Calculated properties

r2SCAN on r2SCAN+rVV10 geometries gives a Si atom (bonded to 4 Cl, and to N of the surface) of intact adsorbed SiCl4 on clean TiN(100) surface (coverage = 0.86/nm2) (remark: at best metastable, as a reacted form is lower) a Bader charge of Si (ground state) of 2.74 e, a Bader charge of Si (with the core hole, counting its charge) of 1.76 e and an adsorbate's gain of Bader electrons with the core hole (which overstates the charge transfer) of 1.31.

r2SCAN on r2SCAN+rVV10 geometries gives a surface Si atom (bonded to 3 Si, and to Si of the adsorbate; 1.8 Å below the adsorbate-free surface's top heavy atom) beside reacted Si2H6 (split into ClH3Si (with Cl from the slab, with no bond to the surface) and SiH3 (on Si)) on Si(100)-(2×1), with one Cl on each dimer atom (coverage 0.85 per nm²) (remark: other products may be lower) a Bader charge of Si (ground state) of -0.03 e and a Bader charge of Si (with the core hole, counting its charge) of -1.44 e.